First-principles data

Calculations on Y4Se7 in P-42m with DFT-r2SCAN yield a real part of the dielectric function at 633 nm of 4.5 and an absorptive part ε_2 of the complex permittivity for 633 nm light of 1.0.

With DFT-r2SCAN, we obtain for Rh2Al5 in P63/mmc a real part of the dielectric function at 633 nm of 7.4 and an absorptive part ε_2 of the complex permittivity for 633 nm light of 22.

With DFT-r2SCAN, we obtain for Nb3Mo7 in C2/m a real part of the dielectric function at 633 nm of -1.6 and an absorptive part ε_2 of the complex permittivity for 633 nm light of 26.

Calculations on Y2Zn3In in Fmmm with DFT-r2SCAN yield a real part of the dielectric function at 633 nm of -4.8 and an absorptive part ε_2 of the complex permittivity for 633 nm light of 11.

With DFT-r2SCAN, we obtain for Ca2AgSi3 in Fddd a real part of the dielectric function at 633 nm of 14 and an absorptive part ε_2 of the complex permittivity for 633 nm light of 11.

With DFT-r2SCAN, we obtain for Sr2Pd3AuZn4 in P-4m2 a real part of the dielectric function at 633 nm of -12 and an absorptive part ε_2 of the complex permittivity for 633 nm light of 12.

Calculations on AgIn3Sn2Se8 in R3m with r2SCAN+rVV10 yield a real part of the dielectric function at 633 nm of 8.1 and an absorptive part ε_2 of the complex permittivity for 633 nm light of 3.8.

With DFT-r2SCAN, we obtain for Sc3PtGa2 in P4/mmm a real part of the dielectric function at 633 nm of -4.0 and an absorptive part ε_2 of the complex permittivity for 633 nm light of 21.

Calculations on YPd4Sn in C2/m with DFT-r2SCAN yield a real part of the dielectric function at 633 nm of -3.6 and an absorptive part ε_2 of the complex permittivity for 633 nm light of 16.

With DFT-r2SCAN, we obtain for Hf2Ga in P6_3/mmc a real part of the dielectric function at 633 nm of 3.9 and an absorptive part ε_2 of the complex permittivity for 633 nm light of 19.

With DFT-r2SCAN, we obtain for ThRu2B2 in Fddd a real part of the dielectric function at 633 nm of 9.0 and an absorptive part ε_2 of the complex permittivity for 633 nm light of 26.

With DFT-r2SCAN, we obtain for Y3Mg3PdZn2 in P-62m a real part of the dielectric function at 633 nm of -13 and an absorptive part ε_2 of the complex permittivity for 633 nm light of 21.

Calculations on Pd7Te in Fm-3m with DFT-r2SCAN yield a real part of the dielectric function at 633 nm of -10 and an absorptive part ε_2 of the complex permittivity for 633 nm light of 24.

Calculations on CaCoSn3 in I4mm with DFT-r2SCAN yield a real part of the dielectric function at 633 nm of -5.4 and an absorptive part ε_2 of the complex permittivity for 633 nm light of 22.

Calculations on V6MnSi in Pm-3 with DFT-r2SCAN yield a real part of the dielectric function at 633 nm of -6.5 and an absorptive part ε_2 of the complex permittivity for 633 nm light of 29.

Calculations on Li6CdIn in Amm2 with DFT-r2SCAN yield a real part of the dielectric function at 633 nm of -10 and an absorptive part ε_2 of the complex permittivity for 633 nm light of 13.